Simulation summary

When the gas-phase reaction Sc(iBu)Cl2 → ScCl2 + iBu is calculated with a collision-limit estimate on ωB97M-V//PBE0-D3(BJ) (remark: not checked against measurements), the upper limit of log10 k∞ (k∞ in s⁻¹) at 200 °C is -11.6, the upper limit of log10 k∞ (k∞ in s⁻¹) at 300 °C is -6.1 and the upper limit of log10 k∞ (k∞ in s⁻¹) at 400 °C is -2.3.
We ran a collision-limit estimate on PBE0-D3(BJ) on the gas-phase reaction TiF(OMe)3 → TiF(OMe)2 + OMe (remark: not checked against measurements) and found that its upper limit of log10 k∞ (k∞ in s⁻¹) at 200 °C is -21.7, its upper limit of log10 k∞ (k∞ in s⁻¹) at 300 °C is -14.4 and its upper limit of log10 k∞ (k∞ in s⁻¹) at 400 °C is -9.2.
We ran a collision-limit estimate on PBE0-D3(BJ) on the gas-phase reaction Hf(NiPr2)(OMe)3 → Hf(OMe)3 + NiPr2 (remark: not checked against measurements) and found that its upper limit of log10 k∞ (k∞ in s⁻¹) at 200 °C is -17.7, its upper limit of log10 k∞ (k∞ in s⁻¹) at 300 °C is -10.7 and its upper limit of log10 k∞ (k∞ in s⁻¹) at 400 °C is -5.9.
When the gas-phase reaction AsH2(OH) → AsH2 + OH is calculated with a collision-limit estimate on ωB97M-V//PBE0-D3(BJ) (remark: not checked against measurements), the upper limit of log10 k∞ (k∞ in s⁻¹) at 200 °C is -17.6, the upper limit of log10 k∞ (k∞ in s⁻¹) at 300 °C is -11.5 and the upper limit of log10 k∞ (k∞ in s⁻¹) at 400 °C is -7.2.
We ran a collision-limit estimate on CCSD(T)//PBE0-D3(BJ) on the gas-phase reaction AsH2Br → AsH2 + Br (remark: not checked against measurements) and found that its upper limit of log10 k∞ (k∞ in s⁻¹) at 200 °C is -11.4, its upper limit of log10 k∞ (k∞ in s⁻¹) at 300 °C is -6.7 and its upper limit of log10 k∞ (k∞ in s⁻¹) at 400 °C is -3.3.
We ran a collision-limit estimate on ωB97M-V//PBE0-D3(BJ) on the gas-phase reaction LaCp3(AsH3) → LaCp3 + AsH3 (remark: not checked against measurements) and found that its upper limit of log10 k∞ (k∞ in s⁻¹) at 200 °C is 12.6.
We ran a collision-limit estimate on ωB97M(2)//PBE0-D3(BJ) on the gas-phase reaction Cu(NH2) → Cu + NH2 (remark: not checked against measurements) and found that its upper limit of log10 k∞ (k∞ in s⁻¹) at 200 °C is -13.4, its upper limit of log10 k∞ (k∞ in s⁻¹) at 300 °C is -8.3 and its upper limit of log10 k∞ (k∞ in s⁻¹) at 400 °C is -4.7.
When the gas-phase reaction ReCp(vtms)(CO)2 → ReCp(CO)2 + SiMe3(vinyl) (vtms: vinyltrimethylsilane) is calculated with a collision-limit estimate on CCSD(T)//PBE0-D3(BJ) (remark: not checked against measurements), the upper limit of log10 k∞ (k∞ in s⁻¹) at 200 °C is -4.7, the upper limit of log10 k∞ (k∞ in s⁻¹) at 300 °C is -0.4 and the upper limit of log10 k∞ (k∞ in s⁻¹) at 400 °C is 2.7.
We ran a collision-limit estimate on CCSD(T)//PBE0-D3(BJ) on the gas-phase reaction WF5(hmds) → WF5 + hmds (hmds: bis(trimethylsilyl)amido) (remark: not checked against measurements) and found that its upper limit of log10 k∞ (k∞ in s⁻¹) at 200 °C is -17.9, its upper limit of log10 k∞ (k∞ in s⁻¹) at 300 °C is -11.0 and its upper limit of log10 k∞ (k∞ in s⁻¹) at 400 °C is -6.1.
We ran a collision-limit estimate on r2SCAN-D4//PBE0-D3(BJ) on the gas-phase reaction SnMe3(OiPr) → SnMe2(OiPr) + Me (remark: not checked against measurements) and found that its upper limit of log10 k∞ (k∞ in s⁻¹) at 200 °C is -9.9, its upper limit of log10 k∞ (k∞ in s⁻¹) at 300 °C is -4.9 and its upper limit of log10 k∞ (k∞ in s⁻¹) at 400 °C is -1.5.
We ran a collision-limit estimate on ωB97M(2)//PBE0-D3(BJ) on the gas-phase reaction YCp2Cl → YCp2 + Cl (remark: not checked against measurements) and found that its upper limit of log10 k∞ (k∞ in s⁻¹) at 200 °C is -42.1, its upper limit of log10 k∞ (k∞ in s⁻¹) at 300 °C is -31.8 and its upper limit of log10 k∞ (k∞ in s⁻¹) at 400 °C is -24.7.
When the gas-phase reaction Ru(CO)4(CNMe) → Ru(CO)4 + CNMe (CNMe: methyl isocyanide) is calculated with a collision-limit estimate on r2SCAN-D4//PBE0-D3(BJ) (remark: not checked against measurements), the upper limit of log10 k∞ (k∞ in s⁻¹) at 200 °C is -1.1, the upper limit of log10 k∞ (k∞ in s⁻¹) at 300 °C is 2.3 and the upper limit of log10 k∞ (k∞ in s⁻¹) at 400 °C is 4.6.
When the gas-phase reaction [CoBr2]2 → 2 CoBr2 is calculated with a collision-limit estimate on ωB97M-V//PBE0-D3(BJ) (remark: not checked against measurements; spin-contaminated; a ground state's spin is unsure), the upper limit of log10 k∞ (k∞ in s⁻¹) at 200 °C is 4.0, the upper limit of log10 k∞ (k∞ in s⁻¹) at 300 °C is 6.4 and the upper limit of log10 k∞ (k∞ in s⁻¹) at 400 °C is 8.1.
When the gas-phase reaction Ga(hfac) → Ga + hfac (hfac: hexafluoroacetylacetonato) is calculated with a collision-limit estimate on r2SCAN-D4//PBE0-D3(BJ) (remark: not checked against measurements), the upper limit of log10 k∞ (k∞ in s⁻¹) at 200 °C is -31.7, the upper limit of log10 k∞ (k∞ in s⁻¹) at 300 °C is -23.1 and the upper limit of log10 k∞ (k∞ in s⁻¹) at 400 °C is -17.1.
We ran a collision-limit estimate on r2SCAN-D4//PBE0-D3(BJ) on the gas-phase reaction Mo(MeCp)(CO)2(NO) → Mo(MeCp)(CO)(NO) + CO (remark: not checked against measurements) and found that its upper limit of log10 k∞ (k∞ in s⁻¹) at 200 °C is -8.1, its upper limit of log10 k∞ (k∞ in s⁻¹) at 300 °C is -3.6 and its upper limit of log10 k∞ (k∞ in s⁻¹) at 400 °C is -0.4.
When the gas-phase reaction GeCl3(NHiPr) → GeCl3 + NHiPr is calculated with a collision-limit estimate on ωB97M-V//PBE0-D3(BJ) (remark: not checked against measurements), the upper limit of log10 k∞ (k∞ in s⁻¹) at 200 °C is -16.1, the upper limit of log10 k∞ (k∞ in s⁻¹) at 300 °C is -9.8 and the upper limit of log10 k∞ (k∞ in s⁻¹) at 400 °C is -5.3.
When the gas-phase reaction Sn(allyl)2 → Sn(allyl) + allyl is calculated with a collision-limit estimate on r2SCAN-D4//PBE0-D3(BJ) (remark: not checked against measurements), the upper limit of log10 k∞ (k∞ in s⁻¹) at 200 °C is 1.7, the upper limit of log10 k∞ (k∞ in s⁻¹) at 300 °C is 4.7 and the upper limit of log10 k∞ (k∞ in s⁻¹) at 400 °C is 6.8.
We ran a collision-limit estimate on r2SCAN-D4//PBE0-D3(BJ) on the gas-phase reaction SiH3(NH2) → SiH3 + NH2 (remark: not checked against measurements) and found that its upper limit of log10 k∞ (k∞ in s⁻¹) at 200 °C is -26.3, its upper limit of log10 k∞ (k∞ in s⁻¹) at 300 °C is -18.6 and its upper limit of log10 k∞ (k∞ in s⁻¹) at 400 °C is -13.3.
When the gas-phase reaction B(OMe)3 → B(OMe)2 + OMe is calculated with a collision-limit estimate on ωB97M(2)//PBE0-D3(BJ) (remark: not checked against measurements), the upper limit of log10 k∞ (k∞ in s⁻¹) at 200 °C is -42.6, the upper limit of log10 k∞ (k∞ in s⁻¹) at 300 °C is -31.7 and the upper limit of log10 k∞ (k∞ in s⁻¹) at 400 °C is -24.1.
When the gas-phase reaction ScCp2(SMe) → ScCp2 + SMe is calculated with a collision-limit estimate on ωB97M-V//PBE0-D3(BJ) (remark: not checked against measurements), the upper limit of log10 k∞ (k∞ in s⁻¹) at 200 °C is -18.2, the upper limit of log10 k∞ (k∞ in s⁻¹) at 300 °C is -11.7 and the upper limit of log10 k∞ (k∞ in s⁻¹) at 400 °C is -7.1.
When the gas-phase reaction Zn(acac)2(NH2Me) → Zn(acac)2 + MeNH2 (acac: acetylacetonato) is calculated with a collision-limit estimate on PBE0-D3(BJ) (remark: not checked against measurements; at the collision or kT/h limit), the upper limit of log10 k∞ (k∞ in s⁻¹) at 300 °C is 13.1.
We ran a collision-limit estimate on CCSD(T)//PBE0-D3(BJ) on the gas-phase reaction B(OH)3 → B(OH)2 + OH (remark: not checked against measurements) and found that its upper limit of log10 k∞ (k∞ in s⁻¹) at 200 °C is -48.9, its upper limit of log10 k∞ (k∞ in s⁻¹) at 300 °C is -37.1 and its upper limit of log10 k∞ (k∞ in s⁻¹) at 400 °C is -28.8.
When the gas-phase reaction [Li(NH2)]2 → 2 Li(NH2) is calculated with a collision-limit estimate on ωB97M-V//PBE0-D3(BJ) (remark: not checked against measurements), the upper limit of log10 k∞ (k∞ in s⁻¹) at 200 °C is -9.9, the upper limit of log10 k∞ (k∞ in s⁻¹) at 300 °C is -5.1 and the upper limit of log10 k∞ (k∞ in s⁻¹) at 400 °C is -1.7.
We ran a collision-limit estimate on ωB97M-V//PBE0-D3(BJ) on the gas-phase reaction Ag(hfac)(NMe3) → Ag(hfac) + NMe3 (hfac: hexafluoroacetylacetonato) (remark: not checked against measurements) and found that its upper limit of log10 k∞ (k∞ in s⁻¹) at 200 °C is 6.3, its upper limit of log10 k∞ (k∞ in s⁻¹) at 300 °C is 8.4 and its upper limit of log10 k∞ (k∞ in s⁻¹) at 400 °C is 9.9.
When the gas-phase reaction [GaH2(OEt)]2 → 2 GaH2(OEt) is calculated with a collision-limit estimate on ωB97M(2)//PBE0-D3(BJ) (remark: not checked against measurements), the upper limit of log10 k∞ (k∞ in s⁻¹) at 200 °C is -1.1, the upper limit of log10 k∞ (k∞ in s⁻¹) at 300 °C is 2.6 and the upper limit of log10 k∞ (k∞ in s⁻¹) at 400 °C is 5.2.
We ran a collision-limit estimate on r2SCAN-D4//PBE0-D3(BJ) on the gas-phase reaction Fe(C6H6)(dmbd) → Fe(dmbd) + C6H6 (dmbd: 2,3-dimethylbutadiene) (remark: not checked against measurements) and found that its upper limit of log10 k∞ (k∞ in s⁻¹) at 200 °C is -5.8, its upper limit of log10 k∞ (k∞ in s⁻¹) at 300 °C is -1.2 and its upper limit of log10 k∞ (k∞ in s⁻¹) at 400 °C is 2.0.
When the gas-phase reaction Cu(iPr-fmd) → Cu + iPr-fmd (iPr-fmd: N,N'-diisopropylformamidinato) is calculated with a collision-limit estimate on r2SCAN-D4//PBE0-D3(BJ) (remark: not checked against measurements), the upper limit of log10 k∞ (k∞ in s⁻¹) at 200 °C is -11.2, the upper limit of log10 k∞ (k∞ in s⁻¹) at 300 °C is -6.2 and the upper limit of log10 k∞ (k∞ in s⁻¹) at 400 °C is -2.7.
When the gas-phase reaction FeCpCl(CO)2 → FeCpCl(CO) + CO is calculated with a collision-limit estimate on PBE0-D3(BJ) (remark: not checked against measurements; a ground state's spin is unsure), the upper limit of log10 k∞ (k∞ in s⁻¹) at 200 °C is 8.6, the upper limit of log10 k∞ (k∞ in s⁻¹) at 300 °C is 10.5 and the upper limit of log10 k∞ (k∞ in s⁻¹) at 400 °C is 11.7.
We ran a collision-limit estimate on CCSD(T)//PBE0-D3(BJ) on the gas-phase reaction [YMe3]2 → 2 YMe3 (remark: not checked against measurements) and found that its upper limit of log10 k∞ (k∞ in s⁻¹) at 200 °C is -6.4, its upper limit of log10 k∞ (k∞ in s⁻¹) at 300 °C is -1.9 and its upper limit of log10 k∞ (k∞ in s⁻¹) at 400 °C is 1.2.
When the gas-phase reaction La(NMe2)3 → La(NMe2)2 + NMe2 is calculated with a collision-limit estimate on r2SCAN-D4//PBE0-D3(BJ) (remark: not checked against measurements), the upper limit of log10 k∞ (k∞ in s⁻¹) at 200 °C is -14.5, the upper limit of log10 k∞ (k∞ in s⁻¹) at 300 °C is -8.5 and the upper limit of log10 k∞ (k∞ in s⁻¹) at 400 °C is -4.3.
When the gas-phase reaction CoCl2(CO) → CoCl2 + CO is calculated with a collision-limit estimate on CCSD(T)//PBE0-D3(BJ) (remark: not checked against measurements; a ground state's spin is unsure; the program warned about an electronic state), the upper limit of log10 k∞ (k∞ in s⁻¹) at 200 °C is 11.9, the upper limit of log10 k∞ (k∞ in s⁻¹) at 300 °C is 12.6 and the upper limit of log10 k∞ (k∞ in s⁻¹) at 400 °C is 13.1.
We ran a collision-limit estimate on ωB97M(2)//PBE0-D3(BJ) on the gas-phase reaction RuCpCl(CO)2 → RuCl(CO)2 + Cp (remark: not checked against measurements; far from the other functionals) and found that its upper limit of log10 k∞ (k∞ in s⁻¹) at 200 °C is -21.7, its upper limit of log10 k∞ (k∞ in s⁻¹) at 300 °C is -14.2 and its upper limit of log10 k∞ (k∞ in s⁻¹) at 400 °C is -9.0.